ωB97M-V/SMD//B3LYP-D4 run on the aqueous cleavage of the Ta-O bond of TaO(OH)2-OTaO(OH)2 (a cluster model of Ta2O5) by water, no further explicit waters, etchant at 1 mol/L, hydrolysis (remark: this method missed its lab check; the metal has fewer neighbors than in many solids, so may react far more easily than its film; the metal may hold too few waters; ωB97M-V's barriers on metals are below measured ones; forms with a further bridge, which can be much lower, were left out) finished: gas-phase electronic part of the Gibbs energy barrier at 25 °C = 29.5 kJ/mol, continuum solvation part of the Gibbs energy barrier at 25 °C = 17.6 kJ/mol, zero-point part of the Gibbs energy barrier at 25 °C = -1.8 kJ/mol, thermal enthalpy part of the Gibbs energy barrier at 25 °C = -2.7 kJ/mol, entropic (-TΔS) part of the Gibbs energy barrier at 25 °C = 4.7 kJ/mol